formula; space group; case; method; remark; ω_max(Γ) [cm⁻¹]
RhPt; #221; -; r2SCAN meta-GGA; without LO-TO splitting; 166
K2CaSn2S4; #12; (100)-plane biaxial strain: +1.2%; r2SCAN meta-GGA; without LO-TO splitting; 316
Ga3AlPAs3; #156; (0001)-plane biaxial strain: -2%; DFT (PBEsol); without LO-TO splitting; 385
Sn4SSe3; #47; -; r2SCAN meta-GGA; without LO-TO splitting; 170